We ran PBEsol on TaNi2P2 (space group P-3m1) and found that its bulk modulus is 209 GPa.